Computed values

Q: What does the study of adsorption in BEEF-vdW (on RPBE's structures) give for the (10-10) surface of HoNiCu4 [P-6m2]?
A: The standard deviation σ_BEEF of the binding energy of adsorbed OH is 0.34 eV, the BEEF-vdW ensemble spread of the Cl* binding energy is 0.25 eV and the BEEF-vdW error estimate for the adsorption energy of Cl relative to that of OH is 0.13 eV.

Q: What does the study of adsorption in BEEF-vdW (on RPBE's structures) give for the (301) surface of Pd6CuZn2 [P42/mnm]?
A: The standard deviation σ_BEEF of the binding energy of adsorbed OH is 0.22 eV, the standard deviation σ_BEEF of the binding energy of adsorbed OOH is 0.34 eV and the BEEF-vdW ensemble uncertainty in the adsorption energy difference between OH and OOH is 0.17 eV.

Task: estimate the the study of adsorption in BEEF-vdW (on RPBE's structures) result for the (301) Sn₂CuPd₆ surface [P4₂/mnm, No. 136].
Answer: standard deviation σ_BEEF of the binding energy of adsorbed OH 0.14 eV, standard deviation σ_BEEF of the binding energy of adsorbed OOH 0.30 eV and BEEF-vdW ensemble uncertainty in the adsorption energy difference between OH and OOH 0.21 eV

Q: What does the study of adsorption in BEEF-vdW (on RPBE's structures) give for the (010) surface of Na3PdAs3 [Pnma] (slab: large)?
A: The standard deviation σ_BEEF of the binding energy of adsorbed OH is 0.24 eV, the standard deviation σ_BEEF of the binding energy of adsorbed OOH is 0.34 eV and the BEEF-vdW ensemble uncertainty in the adsorption energy difference between OH and OOH is 0.18 eV.

Q: What does the study of adsorption in BEEF-vdW (on RPBE's structures) give for the (101̄0) Cu₃Ni₃Ti₂ surface [R32, No. 155]?
A: The standard deviation σ_BEEF of the binding energy of adsorbed OH is 0.25 eV, the BEEF-vdW ensemble spread of the Cl* binding energy is 0.16 eV and the BEEF-vdW error estimate for the adsorption energy of Cl relative to that of OH is 0.15 eV.